First-principles data

Compound  System  Functional  Remark  Activation barrier from the adsorbed reactant [eV]
the reaction Ir(acac)* → Ir(CH3C(O)CHC(CH2)O)* + H* on Al/Ir-terminated IrAl(110)  acac: acetylacetonate  optB88-vdW//rev-vdW-DF2  the same calculation in rev-vdW-DF2 missed its lab check  0.76